{"formula": "Zr2AlN", "sg": "P63/mmc", "case": "face: (0 0 1), rich: N", "xc": "r²SCAN", "surface formation energy of the most stable termination of the (001) facet at the upper limit of the nitrogen chemical potential [J/m^2]": 2.21, "work function Φ of the lowest-energy (001) surface termination at the N-rich limit [eV]": 3.99}